{"formula": "As for Si in plane 2 (site 1, with 4 Si as neighbours) at a contact of amorphous Ti0.50Si0.50 on Si, sample 14", "xc": "HSE06 + SOC", "ΔE_seg (bulk reference) [eV]": -0.723, "electron SBH shift [eV]": -0.103}
{"formula": "In in a void of the film (site 1, with 1 Ti, 4 Ge and 2 Si as neighbours) at a contact of amorphous Ti0.50(Si,Ge)0.50 on Si0.5Ge0.5, sample 11", "xc": "r²SCAN (VASP, relaxed)", "ΔE_seg (bulk reference) [eV]": -0.797, "electron SBH shift [eV]": -0.176, "V_doped − V_undoped [Å^3]": 3.77}
{"formula": "Si₀.₅Ge₀.₅ contacted by an amorphous Ti₀.₅₀(Si,Ge)0.50 film containing selenium on germanium site 2 (adjacent to 2 Ti, 2 Ge and 2 Si, sample 20)", "xc": "PET-MAD (a learned potential, unrelaxed)", "ΔE_seg (bulk reference) [eV]": -1.56}
{"formula": "Se-doped a-Ti₀.₅₀Si₀.₅₀/Si contact (sample 19, dopant on Si site 1 in plane 2, with 4 Si neighbors)", "xc": "r²SCAN (our DFT code, unrelaxed)", "ΔE_seg (bulk reference) [eV]": -1.43, "electron SBH shift [eV]": -0.375}
{"formula": "Ga dopant occupying Si site 2 in layer 3 of an amorphous Ti₀.₃₃(Si,Ge)0.67 contact to Si₀.₅Ge₀.₅ (1 Ge and 3 Si nearest neighbors, sample 4)", "xc": "r²SCAN (VASP, relaxed)", "ΔE_seg (bulk reference) [eV]": -0.487, "electron SBH shift [eV]": 0.497, "V_doped − V_undoped [Å^3]": 1.70}
{"formula": "In for Si in the film (site 1, with 2 Ti and 4 Si as neighbours) at a contact of amorphous Ti0.50Si0.50 on Si, wide sample 4", "xc": "PET-MAD (a learned potential, unrelaxed)", "ΔE_seg (bulk reference) [eV]": 0.0773}
{"formula": "substitutional sulfur impurity at the Si₀.₅Ge₀.₅/amorphous Ti₀.₅₀(Si,Ge)0.50 junction (sample 20, atomic plane 1, germanium site 3, adjacent to 1 titanium, 2 germanium and 1 silicon atoms)", "xc": "r²SCAN (VASP, relaxed)", "ΔE_seg (bulk reference) [eV]": -2.03, "electron SBH shift [eV]": -0.189, "V_doped − V_undoped [Å^3]": 10.4}
{"formula": "C substituting for Si in atomic layer 1 of the interface between amorphous Ti₀.₅₀Si₀.₅₀ and Si (site 1, coordinated by 3 Ti and 3 Si, sample 2)", "xc": "PET-MAD (a learned potential, unrelaxed)", "ΔE_seg (bulk reference) [eV]": -0.694}